Computed values

HSE12s gives HfCu2P2 [#164] (pressurized to 2 GPa) a calculated band-gap energy of 0.0 eV. HSE06 hybrid DFT predicts that GePb2Si2C4Sn [#1] (uniaxial strain ε = +1% along [001]) has a calculated band-gap energy of 1.1 eV. HSE06 hybrid DFT gives RhMnTiGe [#216] a calculated band-gap energy of 1.0 eV. PBEsol+DMFT predicts that CdTi2 [#12] has a calculated band-gap energy of 0.0 eV. HSEsol predicts that SnNi [#194] (uniaxial strain ε = -1.5% along [0001]) has a calculated band-gap energy of 0.0 eV. mTASK gives HfTlLiF6 [#149] a calculated band-gap energy of 8.3 eV. rev-vdW-DF2 predicts that AgCuYCa [#216] has a calculated band-gap energy of 0.0 eV. HSE06 hybrid DFT predicts that Zn5CaTe6 [#156] has a calculated band-gap energy of 2.0 eV.